DFT results

ZrO₂ in the monoclinic P21/c phase, anion-doped with S on 1.56% of anion sites, stress-free, Zr32O63S cell by r2SCAN+rVV10 => monoclinic angle 98.9 degrees, volume per cation site 35.07 Å³